DFT results

- YCuGa2Al [#119]: DFT (r2SCAN) ρλ figure of merit along the worst transport axis 33.2 ×10⁻¹⁶ Ω m²
- LaIn6Bi [Cmmm]: DFT (r2SCAN) E_f -0.2 eV/atom
- La2Rh4PdSb3 [#115]: DFT (r2SCAN) DOS at E_F with SOC 0.55 per eV per atom
- LiInSi [F-43m]: DFT (r2SCAN) E_above_hull 37 meV atom⁻¹, cohesive energy 3.09 eV/atom, D_calc 4.11 g cm⁻³
- Hf5Mn4Pt [#123]: DFT (r2SCAN) volume 17 Å³ per atom
- SrHo2S4 [#62]: DFT (r2SCAN) elastic stiffness constant C11 95.3 GPa, elastic stiffness constant C12 36.8 GPa, elastic stiffness constant C13 39.9 GPa, elastic stiffness constant C22 136 GPa, elastic stiffness constant C23 46.4 GPa, elastic stiffness constant C33 127 GPa
- Rh4Zn3Ga [#123]: DFT (r2SCAN) (remark: metallic, and in good metals electrons carry most of the heat) bulk modulus divided by modulus of rigidity 2.20, v_l 5.54 km s⁻¹, sound velocity v_T (shear mode) 2.95 km s⁻¹, average speed of sound 3.29 km s⁻¹, Debye temperature (Θ_D) 414 K, glass limit of κ_lat 1.1 W/(m K)
- CaZn2(BO3)2 [#147]: r2SCAN+rVV10 electron effective mass m* 0.61 m_e